compound	system	theory	remark	relative energy ΔE taking the bulk m-phase (P21/c) and isolated H2O at 0 K as zero [meV per cation]
M-phase (P21/c) HfO2 (-101) film with 8 layers of metal ions and vacuum on both sides	4 H2O(ads) per side per cell, cell area 35 Å²	one-shot HSE06 on r2SCAN+rVV10 orbitals and geometries	not checked against measurements	-124.3
vacuum-separated Hf0.5Zr0.5O2 (010) slab containing 2 cation planes and constructed from the non-centrosymmetric orthorhombic structure (space group Pca2_1)	2 H2O adsorbed for every 27 Å² of each face, alternately stacked Hf and Zr planes, polar direction parallel to c	r2SCAN+rVV10	not checked against measurements	-65.8